When RbICl (space group Cm) is calculated with GGA-PBEsol, the average Rb-site bond length (first coordination sphere) is 3.510 Å.
When IrO4Rb4 (space group C2/m) is calculated with r²SCAN, the average Rb-site bond length (first coordination sphere) is 2.883 Å.